HSE06+BSE run on t-zirconium oxide, under an applied pressure of 10 GPa finished: index of refraction at 589 nm (excitons included) = 2.347; vs experimental value: ZrO2 (tetragonal, P42/nmc): refractive index = 2.05 (film, visible region, approximate)
HSE06+BSE run on 2H delafossite silver aluminum oxide finished: index of refraction at 589 nm (excitons included) = 2.468
G0W0+BSE run on rhombohedral ZnMgO₂ (R3m), +3.6% isotropic strain within the (101̄0) plane finished: index of refraction at 589 nm (excitons included) = 1.993
HSE06+BSE run on chalcopyrite lithium indium sulfide finished: index of refraction at 589 nm (excitons included) = 2.431; vs experimental value: LiInS2 (Pna21): refractive index = 2.2455 (single crystal, at 600 nm, middle principal value, as-grown)
HSE06+BSE run on Be2PN3 (Cmc21), at 10 GPa finished: index of refraction at 589 nm (excitons included) = 2.146
HSE06+BSE run on KAlO2 (P41212) finished: index of refraction at 589 nm (excitons included) = 1.709; vs experimental value: KAlO2 (cubic, Fd-3m): refractive index = 1.603 (single crystal, at 589 nm)
HSE06+BSE run on triclinic SiGeN₂O (P1), (001) biaxial strain, ε∥ = +1.5%, ε⊥ = 0 finished: index of refraction at 589 nm (excitons included) = 2.011
HSE06+BSE run on beta-tellurium trioxide, under an applied pressure of 4 GPa finished: index of refraction at 589 nm (excitons included) = 2.210